{"formula": "NbTa2VC2", "sg": "Pm", "xc": "r2SCAN", "average nearest-neighbor distance at the 3-coordinate Nb site [Å]": 2.200}
{"formula": "NbTi3C2", "sg": "Pm", "xc": "r2SCAN", "average nearest-neighbor distance at the 3-coordinate Nb site [Å]": 2.172}